First-principles data

With HSE06+rVV10 on r2SCAN+rVV10 geometries, we obtain for one Cu atom on free-standing graphene with a divacancy (remark: the same calculation in r2SCAN+rVV10 missed its lab check) a binding energy (at its deepest site, against the free atom, positive if bound) of 5.09 eV and an energy relative to an adatom on the pristine sheet (at its deepest site) of -4.84 eV.